[DFT (PBEsol)] NbAlC (P4/nmm): ΔE_f = -0.28 eV atom⁻¹
[DFT (PBEsol)] TiTaAl2 (I4/mmm): calculated VBM–CBM gap = 0.00 eV
[r2SCAN meta-GGA] AlNiBN (P4/nmm): cell volume per atom = 9.3 Å^3/atom
[PBEsol+D3(BJ)] LiAlSi (F-43m), +1% biaxial strain in the (110) plane: wavenumber of the lowest-lying optical phonon at the Brillouin zone centre (negative if imaginary) = 351.8 cm⁻¹